Simulation summary

ordered Hg0.5Zn0.5Te (Pmc2_1, no. 26), (010) surface plane, HgTe termination above Zn, from the bulk band edges by HSE06 hybrid DFT => conduction band minimum below the vacuum level 4.3 eV
PbLi3KO4 (P-1, no. 2), (120) surface plane, Li termination above Li, Li and 3 O, from the bulk band edges by r2SCAN meta-GGA => conduction band minimum below the vacuum level 3.2 eV
cubic double perovskite WZnBa2O6, (100) surface plane, O termination above 2 Ba, from the bulk band edges by HSE06 hybrid DFT => conduction band minimum below the vacuum level 0.3 eV
MgSnSb2 (I-42d), (101) surface, ending in half a plane of Sb over Mg, Sb and Sn, from the bulk band edges by HSE06 hybrid DFT => conduction band minimum below the vacuum level 3.6 eV
ordered GaSb0.75As0.25 (I-42m, no. 121), (001) surface plane, a half layer of Sb termination above 2 Ga, from the bulk band edges by r2SCAN+rVV10 => conduction band minimum below the vacuum level 4.3 eV
BaMg5Bi4 (P-3m1), (10-12) surface, ending in Mg over Mg and Bi, from the bulk band edges by HSE06 hybrid DFT => conduction band minimum below the vacuum level 3.2 eV
CaTe2O5 (P2_1/c, no. 14), (010) surface plane, O (out of TeO) termination above Ca, Te, Te (out of TeO) and O, from the bulk band edges by HSE06 hybrid DFT => conduction band minimum below the vacuum level 2.0 eV
Cr2XeF10 (P-1, no. 2), (100) surface plane, F termination above XeF, from the bulk band edges by r2SCAN+U+rVV10 => conduction band minimum below the vacuum level 7.0 eV
TiBa4P4 (P-43n, no. 218), (210) surface plane, P (out of Ba5P2) termination above Ba, P, Ba2P (out of Ba5P), Ti, 4 Ba (out of Ba5P) and P, from the bulk band edges by r2SCAN+rVV10 => conduction band minimum below the vacuum level 2.1 eV
Hf3SiO8 (I-42m, no. 121), (001) surface plane, 2 O termination above HfSi, from the bulk band edges by HSE06 hybrid DFT => conduction band minimum below the vacuum level 2.5 eV
GaMg2PN4 (Pmn2_1, no. 31), (010) surface plane, 2 Mg termination above 2 N, from the bulk band edges by HSE06 hybrid DFT => conduction band minimum below the vacuum level 1.0 eV
Cu2ZnO4 (Fd-3m), (111) surface, ending in Zn over 3 O, from the bulk band edges by r2SCAN meta-GGA => conduction band minimum below the vacuum level 6.9 eV
Ba2Cu2CoO2S2 (I4/mmm), (101) surface, ending in CoO over S, from the bulk band edges by HSE06 hybrid DFT => conduction band minimum below the vacuum level 2.4 eV
Mn5Ba6O16 (Cmce, no. 64), (001) surface plane, a half layer of O termination above Mn, from the bulk band edges by HSE06 hybrid DFT => conduction band minimum below the vacuum level 2.9 eV
RhCaSr3O6 (R-3c, no. 167), (02-21) surface plane, O (out of SrCaO2) termination above Sr, from the bulk band edges by r2SCAN meta-GGA => conduction band minimum below the vacuum level 3.1 eV
ordered Cd0.5Zn0.5GeAs2 (I-4, no. 82), (100) surface plane, 2 As termination above CdZnGe2, from the bulk band edges by r2SCAN meta-GGA => conduction band minimum below the vacuum level 4.6 eV
Au2BaP4 (Fddd, no. 70), (012) surface plane, Au termination above P, from the bulk band edges by HSE06 hybrid DFT => conduction band minimum below the vacuum level 3.9 eV
NiGeO3 (Pmma), (201) surface, ending in O over O and O, from the bulk band edges by r2SCAN+U => conduction band minimum below the vacuum level 5.2 eV
AlLa3O6 (Cmc2_1, no. 36), (110) surface plane, O termination above La and O, from the bulk band edges by HSE06 hybrid DFT => conduction band minimum below the vacuum level -0.2 eV
Co3InSnS2 (R-3m), (01-12) surface, ending in S over 2 Co, from the bulk band edges by r2SCAN meta-GGA => conduction band minimum below the vacuum level 5.1 eV
NbS4 (C2/c), (010) surface, ending in S over 2 S, from the bulk band edges by HSE06 hybrid DFT => conduction band minimum below the vacuum level 3.3 eV
MgCu2SiTe3S (Cm, no. 8), (11-1) surface plane, Te termination above Si, from the bulk band edges by r2SCAN+rVV10 => conduction band minimum below the vacuum level 4.1 eV
rhombohedral CsGeBr3 (R3m, no. 160), (11-20) surface plane, Br termination above CsGeBr, from the bulk band edges by HSE06 hybrid DFT => conduction band minimum below the vacuum level 3.6 eV
B6P (R-3m, no. 166), (0001) surface plane, 3 B termination above P, 3 B and 3 B, from the bulk band edges by HSE06 hybrid DFT => conduction band minimum below the vacuum level 3.6 eV
LiEu4C3N6I3 (P6_3/mmc, no. 194), (10-10) surface plane, Eu termination above EuN4, from the bulk band edges by HSE06 hybrid DFT => conduction band minimum below the vacuum level -0.4 eV
V2Sr3O8 (R-3m, no. 166), (01-15) surface plane, O termination above 2 O, from the bulk band edges by r2SCAN meta-GGA => conduction band minimum below the vacuum level 3.0 eV
Li3GaB2O6 (P-1, no. 2), (100) surface plane, O termination above Li2B, O and O, from the bulk band edges by HSE06 hybrid DFT => conduction band minimum below the vacuum level 1.1 eV
MnZn4S5 (Cm, no. 8), (010) surface plane, MnZn4S5 termination above MnZn4S5, from the bulk band edges by HSE06 hybrid DFT => conduction band minimum below the vacuum level 3.3 eV
V2Sr2O7 (P-1, no. 2), (100) surface plane, O termination above O and O, from the bulk band edges by HSE06 hybrid DFT => conduction band minimum below the vacuum level 3.0 eV
ordered CuGa0.5Al0.5S2 (I-4, no. 82), (101) surface plane, S termination above Ga, S and Al, from the bulk band edges by HSE06 hybrid DFT => conduction band minimum below the vacuum level 3.6 eV
InBi3S6 (Cmc2_1, no. 36), (130) surface plane, S termination above BiS, from the bulk band edges by r2SCAN+rVV10 => conduction band minimum below the vacuum level 4.2 eV
ordered Hf0.5Ti0.5O2 (Cmmm, no. 65), (010) surface plane, O termination above HfTiO2, from the bulk band edges by r2SCAN meta-GGA => conduction band minimum below the vacuum level 4.9 eV